Computed values

Task: estimate the RPBE//r2SCAN+rVV10 result for the ligand transfer F* + SiHCl(CH3)2 → Cl* + SiHF(CH3)2, which hands Cl to a top Ga atom (originally bonded to 5 F) on GaF3(01-12) at its fivefold site (2.01 nm² cell) (remark: not checked against measurements; the ligand ends on another atom).
Answer: reaction energy (from the separated reactants to the separated products) -0.46 eV and desorption energy of the gaseous product -0.43 eV

Q: What does RPBE//r2SCAN+rVV10 give for the etch step *MoBr3 + *Br → MoBr4(g) (the Mo is an adatom, and takes Br from the terrace) on Mo(110) with 3.6 Br per nm² on its terrace (1.12 nm² cell) (remark: not checked against measurements; the initial surface has a lower form)?
A: The reaction energy (to the adsorbed products, before desorption) is -0.17 eV.